Cu3Au-type PuPd3
functional: OFR2
remark: not the ground state; doubtful: the cell isn't fully relaxed
formation energy per atom: -0.14 eV atom⁻¹

CuV2Se4 in C2/m, no. 12
functional: PBEsol
formation energy per atom: -0.61 eV atom⁻¹

InPO in C2/m, no. 12
functional: rev-vdW-DF2
formation energy per atom: -0.75 eV atom⁻¹

C10H10Cl2CdN6O2 in P-1, no. 2
functional: HSE06+D3(BJ)
remark: doubtful: it includes the strain energy of another functional's geometry
formation energy per atom: -0.29 eV atom⁻¹

AsS in P63mc
functional: SCAN+rVV10
formation energy per atom: 0.37 eV atom⁻¹
expt.: AsS (realgar (β)): formation enthalpy -30.9 kJ/mol (298 K)

ordered MgS0.25Se0.25Te0.5 in P-4m2, no. 115
functional: SevenNet-l3i5 (machine-learned potential)
formation energy per atom: -1.08 eV atom⁻¹

Pb3Sn2HgTe6 in C2/m
functional: r²SCAN
formation energy per atom: -0.33 eV atom⁻¹

YZnIn in P-62m
functional: HSE06
remark: doubtful: it includes the strain energy of another functional's geometry
formation energy per atom: -0.52 eV atom⁻¹

PdNiSn4 in P4/mmm, no. 123
functional: SOGGA
formation energy per atom: -0.37 eV atom⁻¹

Sr5N2SeS in Cm, no. 8
functional: r²SCAN
formation energy per atom: -1.40 eV atom⁻¹

Ba3Tl2O6 in I4/mmm, no. 139
functional: r²SCAN
formation energy per atom: -1.98 eV atom⁻¹

La2YBiSb in Pmc21, no. 26
functional: AM05
remark: doubtful: it includes the strain energy of another functional's geometry
formation energy per atom: -0.94 eV atom⁻¹

NiAgRh3 in Cm
functional: MACE-MPA-0 (machine-learned potential)
formation energy per atom: 0.17 eV atom⁻¹

Pb2H2Cl4 in P21/c
functional: HSE06
remark: doubtful: it includes the strain energy of another functional's geometry
formation energy per atom: -0.57 eV atom⁻¹

CaBi2TiO6 in P-6m2, no. 187
functional: HSE06
formation energy per atom: -1.91 eV atom⁻¹

Au4AgBi in C2/m
functional: MS1
remark: doubtful: it includes the strain energy of another functional's geometry
formation energy per atom: 0.04 eV atom⁻¹